Calculations on a surface Zn atom (bonded to H and 3 O; 1.4 Å below the adsorbate-free surface's top heavy atom) beside reacted B2H6 (rearranged) on hydroxylated (0001) surface of wurtzite ZnO with 5.6 bridging OH groups per nm² (coverage 0.92 per nm²) with r²SCAN ΔSCF on r²SCAN+rVV10 geometries (remark: its lab check passed, but had no case like this; the slab has an unscreened polarization field; the slab's own field lowers the top's lines by roughly 0.2 eV against the substrate's; its calibration, in a metal, may not carry over; other products may be lower) yield a BE(Zn 2p3/2) relative to E_vac of the surface prior to adsorption (single-line experimental calibration) of 1024.48 eV.